Calculations on Co₂AgCu in Cm with HSEsol (remark: doubtful: the cells may be in different spin or electronic states, so their differences needn't come from the stated change) yield a total magnetic moment per atom of 1.0 Bohr magnetons per atom. Calculations on bismuth selenide iodide (BiSeI) in P2₁/m with rev-vdW-DF2 yield an incompressibility of 17 GPa. Calculations on Na₂Li₂MoO₄ in C2/m with PBEsol+DMFT yield a calculated band gap E_g of 0.0 eV. Calculations on HfZrB4 in P6/mmm (-3% biaxial strain in the (10-10) plane, other dimensions held) with r2SCAN yield an electronic density of states near the Fermi level (within about 0.2 eV) of 0.095 states/eV per atom, a ΔE vs. the undeformed cell of 39.47 meV atom⁻¹ and a mean biaxial stress (tension positive) of -22.41 GPa. With r²SCAN+rVV10, we obtain for Co₇Ag in Fm3̄m an E_f of 0.2 eV per atom. Calculations on BaSrInSbO₆ in F4̄3m with r2SCAN yield a ρ of 6.647 g/cm³, an average distance from each atom to its closest neighbor of 2.180 Å, a lattice parameter a of 8.228 Å and an avg. NN distance at the In site (6 neighbors) of 2.136 Å. With PET-OMAD-S (machine-learned potential), we obtain for Sr2SnPtO6 in Fm-3m an isotropic aggregate V_P of 6.041 km/s, a polycrystalline transverse sound velocity of 3.372 km/s and a Debye characteristic temperature from elastic data of 477.5 K. With PBEsol, we obtain for CdAuF₅ in P1̄ (remark: doubtful) a mean atomic volume of 17 Å^3/atom. With PET-OMat-S (machine-learned potential), we obtain for DyAgCu₄ in F4̄3m (+2% biaxial strain in the (111) plane) a mean atomic volume of 15 Å^3/atom. With HSE06, we obtain for MoCo₃B₂ in P6/mmm an electronic density of states near the Fermi level (within about 0.2 eV) of 0.370 states/eV per atom. With PBEsol, we obtain for Mn₂Ga₂Si in P3̄m1 (-3% biaxial strain in the (0001) plane, other dimensions held) a total magnetic moment per atom of 0.6 Bohr magnetons per atom. Calculations on ZrNbMo2N4 in P-3m1 with MACE-MPA-0 (machine-learned potential) yield an E_f of -0.8 eV per atom.